DFT results

Cd2HgZnTe4 in P-4m2 by DFT (PBEsol) (remark: without LO-TO splitting) → maximum zone-center phonon frequency (no LO-TO splitting) 175 cm-1
Ge4SnSSe4 in R3m, uniaxial [1-100] strain of +2.25%, laterally clamped by PET-MAD-S 1.6 (machine-learned potential) (remark: without LO-TO splitting) → maximum zone-center phonon frequency (no LO-TO splitting) 256 cm-1
YVSe4 in I41/a by PET-OMAD-S (machine-learned potential) (remark: without LO-TO splitting) → maximum zone-center phonon frequency (no LO-TO splitting) 343 cm-1
AuNi2Sn in P4/mmm by PET-OMat-S (machine-learned potential) → volume per atom 14.8 Å³ per atom
Zr4AuGaN2 in P-6m2 by MS-B86bl → volume per atom 16.3 Å³ per atom
Sr4BaS5 in I4/mmm by HSE06 hybrid DFT → computed band gap Eg 3.30 eV
Ag2LiGaF6 in Fm-3m, keeping the K2LiGaF6 lattice by DFT (PBEsol) (remark: without LO-TO splitting) → maximum zone-center phonon frequency (no LO-TO splitting) 517 cm-1
Si7C in P-4m2, biaxial ε∥ = -1.6%, (110) plane by r2SCAN meta-GGA → volume per atom 17.0 Å³ per atom